| Crystal | Case | Theory | Remark | Principal ²⁷Al hyperfine coupling of smallest magnitude [MHz] | ²⁷Al principal hyperfine constant Aii (middle in magnitude) [MHz] | Aluminum-27 A-tensor principal value with the largest magnitude [MHz] |
|---|---|---|---|---|---|---|
| 2H-aluminum nitride | sulfur substituting for nitrogen paired with boron substituting for aluminum, charge 0, spin 1/2, about Cs symmetry, nucleus: Al with 4 N at 1.90 to 1.97 Å, 3.24 Å from the atom with the most spin | HSE06 | this charge is never the stable one; the isotropic part lacks core polarization | 90.4 | 90.6 | 100 |